DFT results

OH-terminated α-cristobalite SiO2(101) with 4.9 single Si-OH groups per nm², band of the symmetric Si-C stretch of CH3 bonded to Si (mixed with the Si-O stretch of O bonded to C and Si; motion of the slab's own bonds; one mode per cell) at the reacting site after the step O-H* + SiMe3(OMe) → O-SiMe2(OMe)* + CH4, 1.6 nm² cell
functional: PBEsol
remark: not checked against measurements; the product may have lower forms; less sure, as it couples to atoms that were held
infrared intensity (per cell, field normal to the surface): 2.0 km/mol